Compound; Symmetry; Case; Functional; Result; experiment
orthorhombic Cu5Ti3; Cmmm, No. 65; -; DFT-PBEsol; "D_calc 7.169 g cm⁻³; average nearest-neighbor distance ⟨d_NN⟩ 2.549 Å; unit cell dimension a 5.893 Å; lattice parameter b 8.529 Å; unit-cell parameter c 4.252 Å; mean first-shell distance at the Cu site 2.724 Å"; -
SrNiPdGeSi; Pma2; -; DFT (r2SCAN); "D_calc 6.571 g cm⁻³; average nearest-neighbor distance ⟨d_NN⟩ 2.565 Å; unit cell dimension a 5.982 Å; lattice parameter b 9.803 Å; unit-cell parameter c 6.092 Å; avg. NN distance at the Ge site (7 neighbors) 2.674 Å"; -
trigonal BiF6In; P-3, No. 147; -; DFT (r2SCAN); "D_calc 5.516 g cm⁻³; average nearest-neighbor distance ⟨d_NN⟩ 2.151 Å; unit cell dimension a 5.395 Å; unit-cell parameter c 15.69 Å"; -
In4Al3Sb7; R3m; R3m order with 14% unlike pairs; hybrid DFT (HSE06); "D_calc 5.076 g cm⁻³; average nearest-neighbor distance ⟨d_NN⟩ 2.738 Å; unit cell dimension a 4.514 Å; unit-cell parameter c 77.46 Å"; -
C26H26Br2N2Te3; P-1; -; rVV10; "D_calc 2.281 g cm⁻³; average nearest-neighbor distance ⟨d_NN⟩ 1.230 Å; unit cell dimension a 9.128 Å; lattice parameter b 12.81 Å; unit-cell parameter c 13.02 Å; avg. NN distance at the Te site (2 neighbors) 2.076 Å"; -
Ta2NbC3; Cmmm; -; DFT (r2SCAN); "D_calc 12.15 g cm⁻³; average nearest-neighbor distance ⟨d_NN⟩ 2.227 Å; unit cell dimension a 4.466 Å; lattice parameter b 13.45 Å; unit-cell parameter c 4.466 Å"; -
tetragonal Li2MgS4Ti; I-4, No. 82; -; hybrid DFT (HSE06); "D_calc 2.079 g cm⁻³; average nearest-neighbor distance ⟨d_NN⟩ 2.334 Å; unit cell dimension a 5.634 Å; unit-cell parameter c 10.79 Å; avg. NN distance at the Ti site (4 neighbors) 2.260 Å"; -
CuGaTe2; I4/mcm; -; DFT (r2SCAN); "D_calc 6.499 g cm⁻³; average nearest-neighbor distance ⟨d_NN⟩ 2.798 Å; unit cell dimension a 7.757 Å; unit-cell parameter c 6.598 Å; avg. NN distance at the Cu site (10 neighbors) 3.277 Å"; CuGaTe2 (chalcopyrite, I-42d): density = 5.99 g/cm³